First-principles data

compound  space group  functional  remark  Al–neighbour distance averaged over the 3 closest atoms [Å]
Al3In3N5As  Cm  DFT (r2SCAN)  -  1.988
Ga3AlInIrNd  Fmmm  DFT (PBEsol)  not the ground state  2.568